First-principles data

rhombohedral SnGeAs (R-3m) | r2SCAN+rVV10 | bulk modulus K: 50 GPa
BZT (Ba3ZnTa2O9) | DFT-r2SCAN | bulk modulus K: 152 GPa
Mg2Al2S5 (P-3m1) | r2SCAN+rVV10 | bulk modulus K: 47 GPa
CsPt4Ge4 (I4/m) | DFT-r2SCAN | bulk modulus K: 99 GPa